Simulation summary

hafnium telluride (HfTe2) in R-3m, 2D sheet, 1 ML by HSE06+D3(BJ) (remark: doubtful) => electron affinity 4.65 eV
Sr2P2O7(110) in C2/m, d_slab = 17.0 Å by HSE12s => electron affinity 0.93 eV
CeH2P2O6 in P-3m1, 2D sheet, layer count 3 by r²SCAN+D4 => electron affinity 5.32 eV
Ge9C(100) in Imm2, d_slab = 7.7 Å by r²SCAN+D3(BJ) => electron affinity 4.59 eV
PbSnSSe in P21/m, (010) surface, 4.2 Å film by HSE12s => electron affinity 3.26 eV
zinc bismuth oxide (ZnBi2O4) in C2/m, (010) surface, d_slab = 3.4 Å by r²SCAN+rVV10 => electron affinity 3.51 eV
calcium titanium tungsten oxide (CaTi2WO8) in C2/m, (100) surface, d_slab = 10.5 Å by optB86b-vdW => electron affinity 5.07 eV
AgH3NBr(010) in P2_1/m, d_slab = 11.8 Å by rev-vdW-DF2 => electron affinity 2.97 eV
cubic K2GeF6(110), d_slab = 11.6 Å by DFT-LDA => electron affinity 2.76 eV
Hf2PtS3Se3, 2D sheet by DFT (PBEsol) => electron affinity 4.74 eV
cesium nickel bromide (CsNiBr3) in P6_3/mmc, (11-20) surface, d_slab = 14.8 Å by optPBE-vdW => electron affinity 4.89 eV
CaLaPTe in R3m, (11-20) surface, 10.8 Å film by mBEEF => electron affinity 3.04 eV